Computed values

- gaseous RuO2I, name: iododioxoruthenium: r2SCAN-D4//ωB97X-D3(BJ) (remark: not checked against measurements; a ground state's spin is unsure) adiabatic ionization potential 9.55 eV
- sliding parallel H-MoTe₂ bilayer (initial stacking AbA BcB, final stacking AbA CaC), ε_biaxial = +4%, registry given bottom first, anions in caps: LDA (remark: not checked against measurements) lattice parameter fixed to that of the isolated monolayer at the same strain 3.603 Å, Δ(V_vac,top − V_vac,bottom) 188.5 mV, switchable out-of-plane polarization P_2D (half the absolute change in dipole per area) 0.835 pC/m, potential energy barrier for sliding one layer over the other 33.90 meV per unit cell, energy barrier per unit area for interlayer sliding 3.015 meV/Å², maximum shear stress along the interlayer sliding path 743 MPa
- gaseous Ru(CO)5, name: pentacarbonylruthenium: ωB97X-D3(BJ) distance from central Ru to ligand C 1.947 Å, smallest carbon–ruthenium–carbon angle 90 °, largest ∠C–Ru–C 180 °
- vacuum-separated HfO₂ (011) slab containing 3 cation planes and constructed from the antipolar orthorhombic structure (space group Pbca), bare slab, Miller indices for a 10.0 × 5.2 × 5.0 Å cell: r2SCAN+rVV10 (remark: this method missed its lab check; the film left that phase as it relaxed, and what it became depends on the search) expansion (+) or contraction (−) of the 1–2 cation layer spacing relative to bulk (numbering starts at the outermost layer, both faces averaged) -13.6 %
- cation-anion co-doped m-ZrO₂ (P21/c), La on 12.5% of cation sites, F on 6.25% of anion sites, no applied stress, one SQS realization with cell contents Zr₂₈La₄O₆₀F₄: PBEsol (remark: not checked against measurements) relative energy (polar Pca2_1 phase = 0) -28.8 meV per formula unit
- amorphous phase of In-Ga-Zn-O with 2:1:3 cation stoichiometry, O atom (neighbours Ga at 1.87 Å (which has 4 O), Zn at 2.13 Å (4 O), In at 2.20 Å (5 O), In at 2.26 Å (4 O); 2.77 Å from the defect) at an O vacancy (charge +1; the missing O was bonded to 2 In and 1 Zn; nearest metals In at 2.1 Å, In at 2.3 Å, Zn at 2.3 Å, In at 3.0 Å and In at 3.2 Å): r2SCAN (remark: not checked against measurements; a learned potential made the glass; this form is never the stable one in HSE06) ¹⁷O isotropic hfcc -59.1 MHz, principal value of A(¹⁷O) with the smallest magnitude -49.1 MHz, principal value of A(¹⁷O) with the second-largest magnitude -49.2 MHz, oxygen-17 principal hyperfine parameter A of largest magnitude -78.9 MHz
- amorphous SiO2 with 4.1 OH per nm², reaction O-H* + Mo(PhEt)2 → O-Mo(PhEt)(PhEt·H)* (Mo(PhEt)2 = bis(ethylbenzene)molybdenum) at a full inhibitor layer of trimethoxy(propyl)silane (bound by Si(nPr)(OMe)3 + H* → SiC5H13O2* + CH4O; 2.8 per nm²), 1.45 nm² cell, gas at 10 Pa: transition-state theory on optB88-vdW//r2SCAN+rVV10 (remark: not checked against measurements; an unconfirmed saddle; one patch of a glass that a learned potential made; the product can fall back, so it assumes a further step that takes 1 s; the slab has a lower form; with estimated vibrations) log₁₀ of the net reaction rate per surface site (s⁻¹) at 150 °C, side reactions ignored -40.9, log₁₀ of the net reaction rate per surface site (s⁻¹) at 250 °C, side reactions ignored -36.1, log₁₀ of the net reaction rate per surface site (s⁻¹) at 350 °C, side reactions ignored -32.8
- Ru(0001), with a quarter layer of O in hcp hollows (2×2), C atom (bonded to 3 H and Si; one of 3 alike) of intact adsorbed SiMe3Cl, coverage 0.99 per nm²: r2SCAN ΔSCF on r2SCAN+rVV10 geometries (remark: its lab check passed, but had no case like this; at best metastable, as a reacted form is lower; the hole is probably overscreened in this small cell) Fermi-referenced C 1s XPS binding energy calibrated to a single measured peak 284.39 eV
- gaseous MoCl2(OEt)⁺, triplet, cation of: dichloro(ethoxo)molybdenum: ωB97X-D3(BJ) E_ZPE 1.992 eV
- bare Mo(110), reaction Ru(tmm)(CO)3 → Ru(tmm)(CO)2* + CO* (Ru(tmm)(CO)3 = tricarbonyl(trimethylenemethane)ruthenium) at a full inhibitor layer of aniline (bound by aniline → C6H6N* + ½ H2; 2.6 per nm²), less one molecule per cell,, 1.54 nm² cell: rev-vdW-DF2//r2SCAN+rVV10 (remark: not checked against measurements) reaction energy before product desorption, relative to the separated reactants -3.65 eV
- the reaction CO2* → CO* + O* on Ir(211): rev-vdW-DF2 (remark: this method missed its lab check) energy barrier for the surface reaction from the adsorbed initial state 0.40 eV, ETS − E(gas-phase reactant) -0.23 eV
- gaseous TaCl3, name: tantalum trichloride: B2GP-PLYP-D3(BJ)//ωB97X-D3(BJ) (remark: a ground state's spin is unsure) singlet–triplet electronic energy gap (ET − ES) 0.05 eV
- tungsten [Im3̄m], substitutional Zr: PBEsol (remark: this method missed its lab check) ΔEf at a hydrostatic volume change ΔV/V0 = -1.5% 115 meV, ΔEf at a hydrostatic volume change ΔV/V0 = +1.5% -118 meV, strain-induced change in formation energy, (110) biaxial strain of -2% 172 meV, strain-induced change in formation energy, (110) biaxial strain of +2% -194 meV, strain-induced shift in formation energy, uniaxial stress along [100], ε = -1% 34 meV, strain-induced shift in formation energy, uniaxial stress along [100], ε = +1% -35 meV
- Ir(CH₂CHCH₂)(CO)₃ + HCOOH → Ir(HCOO)(CO)₃ + CH₃CHCH₂ protolysis transition state in the gas phase, reaction path with spin multiplicity 1: ωB97X-D3(BJ) imaginary frequency magnitude 1114 cm⁻¹, total Hirshfeld charge of the reactant 1 fragment 0.25 e
- Ni(cyclo[C(CHCH3)CHCHCHCH])(EtCp) adsorbed on Si-terminated NiSi2(111): rev-vdW-DF2 d_min(Ni–Si), adsorbate Ni to surface Si 2.24 Å, d_min(C–Si), adsorbate C to surface Si 2.00 Å, largest C-C bond length inside the adsorbate 1.53 Å, maximum Ni-C bond length within the adsorbate 2.16 Å, adsorbate Ni–H bond length 1.70 Å
- rutile TiO2, (101) film at -1% biaxial strain, space group P21/c, the ideal rutile cell's axes, single domain at 0 K and fixed strain: PBEsol (remark: the same calculation in r2SCAN+rVV10 missed its lab check; functionals disagree over twofold along one direction; undoped rutile TiO2 comes out much too soft) lowest principal static dielectric constant 266, middle eigenvalue of the static dielectric tensor 274, largest eigenvalue of the static dielectric tensor 730
- an isolated pair of neutral Mg and Sb atoms, lowest electronic state found, relative to the separate atoms: scalar-relativistic r2SCAN (remark: not checked against measurements) potential energy of interaction with the atoms 2 Å apart 2.002 eV, potential energy of interaction with the atoms 2.2 Å apart 0.395 eV, potential energy of interaction with the atoms 2.4 Å apart -0.265 eV, potential energy of interaction with the atoms 2.6 Å apart -0.618 eV
- SiH₄ adsorbate on the clean (0001) surface of rhenium, molecular adsorption, coverage 0.95 nm⁻²: RPBE (remark: the same calculation in r2SCAN+rVV10 missed its lab check; partly dissociated, with a bond stretched by over 18%) adsorption energy E_ads (negative = exothermic) -2.09 eV
- wurtzite AlN with Be on 4.17% of the cation sites and Sn on 4.17% of the cation sites, stress-free, one quasi-random Al44Be2Sn2N48 cell: LDA open-circuit longitudinal sound velocity along the c axis 10.52 km/s
- vacancy-compensated Fe-doped Hf₀.₅Zr₀.₅O₂ (monoclinic, P21/c) with 12.5% Fe on cation sites and 3.12% vacancies on O sites, no applied stress, one SQS realization with cell contents Hf₁₄Zr₁₄Fe₄O₆₂: HSE06 on r2SCAN+rVV10 geometries (remark: not checked against measurements) calculated energy gap (counting any defect levels) 3.72 eV
- bare Cu(111), band of the bend of NH bonded to C and two Cu (the 2nd highest in wavenumber of 4 such; one mode per cell) at the reacting site after the step aniline → NHPh* + H* (aniline dissociates at a bond to H), 0.9 nm² cell: PBEsol (remark: not checked against measurements; the product may have lower forms) IIR per cell (E ⊥ surface) 7.2 km/mol
- the reaction Ti(CH3CH(CH2)CH3)Br3* → Ti(CH3C(CH2)CH3)Br3* + H* on Al-terminated Al3Ti(110): r2SCAN+rVV10//rev-vdW-DF2 (remark: the same calculation in rev-vdW-DF2 missed its lab check; may include the slab's own magnetism; further bonds break past the saddle) energy barrier for the surface reaction from the adsorbed initial state 0.67 eV
- the reaction Rh(hfac)* → Rh* + hfac* on Rh(111), hfac: hexafluoroacetylacetonate: harmonic transition-state theory on r2SCAN+rVV10//rev-vdW-DF2 (remark: the same calculation in rev-vdW-DF2 missed its lab check on barriers; the slab's lower magnetic state isn't used) decadic logarithm of the forward rate coefficient in s⁻¹ at 200 °C 8.7, decadic logarithm of the forward rate coefficient in s⁻¹ at 300 °C 9.3, decadic logarithm of the forward rate coefficient in s⁻¹ at 400 °C 9.7, lg(k_rev/s⁻¹) at 300 °C, site-normalised, unit coverages 10.0
- a regular Si-Si bond with added H near the interface of SiO2 on Si(001) (model 3), 1.6 Å into the Si from interface 1: HSE06 (remark: one site in one model; the defect moves or rebonds away from this site; not checked against measurements) Eb (positive if bound) vs. H_i at a depth of 8.3 Å in Si, at EF = Ev(Si) 0.72 eV